DFT results

LAK on r²SCAN geometries gives an O atom (bonded to 2 In and 2 Zn; 3.32 Å from the defect) at interstitial H (charge +1; as a hydroxyl; nearest metals Zn at 2.3 Å, Zn at 2.5 Å, In at 2.8 Å, In at 2.8 Å and In at 3.0 Å) in amorphous In-Zn oxide (In:Zn = 1:3) (remark: such values missed their lab check; a learned potential made the glass; includes a lasting rearrangement of the glass) a quadrupole coupling C_Q of ¹⁷O of 1.51 MHz. LAK on r²SCAN geometries predicts that an O atom (bonded to 4 Zn; 3.41 Å from the defect) at an O vacancy holding one H (charge +1; as H on metal; the missing O was bonded to 1 Ga and 3 Zn; nearest metals Zn at 1.7 Å, Zn at 2.1 Å, Zn at 2.2 Å, Ga at 3.0 Å and Zn at 3.4 Å) in amorphous Ga-Zn oxide (Ga:Zn = 1:5) (remark: such values missed their lab check; a learned potential made the glass) has a quadrupole coupling C_Q of ¹⁷O of -1.47 MHz. LAK on r²SCAN geometries predicts that an O atom (bonded to 2 In and 1 Ga at 1.87 to 2.16 Å) in amorphous indium gallium zinc oxide with an atomic ratio of In:Ga:Zn = 5:1:3 (defect-free, quenched sample 6) (remark: such values missed their lab check; a learned potential made the glass) has a quadrupole coupling C_Q of ¹⁷O of 5.16 MHz. r²SCAN gives an O atom (bonded to 1 Ga and 2 Zn; 2.99 Å from the defect) at two interstitial H from a split H2 (charge 0; as one H on metal and a hydroxyl; the metals nearest to either H are Zn at 1.7 Å, Zn at 1.7 Å, Zn at 2.3 Å, Ga at 2.4 Å and Ga at 2.6 Å) in reduced-density amorphous InGaZnO4 (ρ = 5.53 g cm⁻³) (remark: such values missed their lab check; a learned potential made the glass) a quadrupole coupling C_Q of ¹⁷O of 4.78 MHz and a field-gradient asymmetry η of 0.50. LAK on r²SCAN geometries gives an O atom (bonded to 2 In and 1 Ga; 3.85 Å from the defect) at an O vacancy holding two H (charge 0; as two H on metals; the missing O was bonded to 1 In and 2 Ga; nearest metals Ga at 2.0 Å, Ga at 2.2 Å, In at 2.3 Å, Ga at 2.8 Å and Ga at 3.5 Å) in amorphous In-Ga oxide (In:Ga = 1:2) (remark: such values missed their lab check; a learned potential made the glass) a quadrupole coupling C_Q of ¹⁷O of 5.34 MHz. LAK on r²SCAN geometries predicts that an O atom (bonded to 4 In; 3.91 Å from the defect) at interstitial H (charge -1; as a hydroxyl; nearest metals In at 2.5 Å, In at 2.5 Å, In at 2.6 Å, In at 2.9 Å and In at 2.9 Å) in amorphous indium-zinc oxide (5:1 In:Zn) (remark: such values missed their lab check; a learned potential made the glass; the structure isn't a minimum in HSE06; it may ionize in a larger cell; metals trap two of the electrons, and in HSE06 such forms are almost never as stable as charge +1; includes a lasting rearrangement of the glass) has a quadrupole coupling C_Q of ¹⁷O of 2.26 MHz. r²SCAN gives an O atom (bonded to 1 In and 3 Zn; 3.57 Å from the defect) at interstitial H (charge -1; as a hydroxyl; nearest metals Zn at 2.5 Å, In at 2.6 Å, In at 2.8 Å, Zn at 2.8 Å and In at 3.5 Å) in amorphous indium-zinc oxide (1:1 In:Zn) (remark: such values missed their lab check; a learned potential made the glass; it may ionize in a larger cell; metals trap two of the electrons, and in HSE06 such forms are almost never as stable as charge +1; includes a lasting rearrangement of the glass) a quadrupole coupling C_Q of ¹⁷O of -2.94 MHz and a field-gradient asymmetry η of 0.11. LAK on r²SCAN geometries gives an O atom (bonded to 2 In and 2 Zn at 1.95 to 2.22 Å) in amorphous indium-zinc oxide (2:1 In:Zn) (defect-free, quenched sample 8) (remark: such values missed their lab check; a learned potential made the glass) a quadrupole coupling C_Q of ¹⁷O of 2.29 MHz. LAK on r²SCAN geometries gives an O atom (bonded to 3 Ga; 3.95 Å from the defect) at interstitial H (charge +1; as a hydroxyl; nearest metals Ga at 2.4 Å, Ga at 2.5 Å, Ga at 3.0 Å, Ga at 3.1 Å and Ga at 3.2 Å) in amorphous Ga2O3 (a-Ga2O3) (remark: such values missed their lab check; a learned potential made the glass) a quadrupole coupling C_Q of ¹⁷O of 6.66 MHz. r²SCAN predicts that an O atom (of a hydroxyl; neighbours Ga at 1.85 Å (which has 4 O), Zn at 2.11 Å (5 O); H at 0.980 Å; 0.98 Å from the defect) at interstitial H (charge -1; as a hydroxyl; nearest metals Ga at 2.3 Å, Zn at 2.5 Å, Zn at 2.8 Å, Ga at 2.9 Å and In at 2.9 Å) in amorphous indium gallium zinc oxide with an atomic ratio of In:Ga:Zn = 2:3:1 (remark: such values missed their lab check; a learned potential made the glass; it may ionize in a larger cell; metals trap two of the electrons, and in HSE06 such forms are almost never as stable as charge +1; the sign means little, as η is near 1) has a quadrupole coupling C_Q of ¹⁷O of -5.99 MHz and a field-gradient asymmetry η of 0.96. r²SCAN gives an O atom (bonded to 2 Ga and 2 Zn; 3.45 Å from the defect) at an O vacancy holding two H (charge +2; as one H on metal and a hydroxyl; the missing O was bonded to 2 In and 1 Zn; nearest metals In at 1.8 Å, Zn at 2.5 Å, Zn at 2.7 Å, In at 2.8 Å and Zn at 3.2 Å) in amorphous In-Ga-Zn oxide (In:Ga:Zn = 2:1:2) (remark: such values missed their lab check; a learned potential made the glass; the structure isn't a minimum in HSE06; includes a lasting rearrangement of the glass) a quadrupole coupling C_Q of ¹⁷O of -3.23 MHz and a field-gradient asymmetry η of 0.81. r²SCAN gives an O atom (bonded to 4 In; 3.16 Å from the defect) at an O vacancy holding two H (charge +2; as one H on metal and a hydroxyl; the missing O was bonded to 4 In; nearest metals In at 2.1 Å, In at 2.2 Å, In at 2.5 Å, In at 2.6 Å and Ga at 3.6 Å) in amorphous indium-gallium oxide (2:1 In:Ga) (remark: such values missed their lab check; a learned potential made the glass) a quadrupole coupling C_Q of ¹⁷O of 2.91 MHz and a field-gradient asymmetry η of 0.86.